{"compound": "CaCd2ZnTe4", "space_group": "R3m", "method": "HISS+SOC", "calculated smallest direct gap [eV]": 1.700}
{"compound": "KSrBi", "space_group": "F-43m", "method": "DFT-PBEsol", "lowest zone-center optical phonon frequency (negative if imaginary) [cm^-1]": 91.90, "optical birefringence (extraordinary minus ordinary)": 0.000}
{"compound": "BaCaBiSbO6", "space_group": "R3", "method": "DFT-PBEsol", "lowest zone-center optical phonon frequency (negative if imaginary) [cm^-1]": 95.87, "mean high-frequency relative permittivity": 5.301, "directionally averaged long-wavelength refractive index": 2.302, "optical birefringence (extraordinary minus ordinary)": -0.101}
{"compound": "MgCd2HgSe4", "space_group": "I-42m", "system": "under biaxial strain of -2.4% in the (001) plane", "method": "DFT (LDA)", "strain energy [meV/atom]": 4.532, "mean biaxial stress (tension positive) [GPa]": -1.132}
{"compound": "PbSnS2", "space_group": "Amm2", "method": "rev-vdW-DF2", "V/N [Å³/atom]": 25}
{"compound": "Al2PSb", "space_group": "R3m", "system": "under biaxial strain of -4.5% in the (10-10) plane", "method": "DFT-HSE06", "calculated smallest direct gap [eV]": 0.651}
{"compound": "CsRbLi2Zn2O4", "space_group": "C222", "system": "uniaxial strain ∥ [001]: +1%", "method": "MACE-MPA-0 (machine-learned potential)", "strain energy [meV/atom]": 0.434, "stress along the uniaxial loading direction (positive for tension) [GPa]": 0.900}
{"compound": "BaPdZn2Si", "space_group": "I4mm", "method": "DFT-HSE06", "density of electronic states g(E) within roughly 0.2 eV on either side of the Fermi level [states/eV per atom]": 0.385}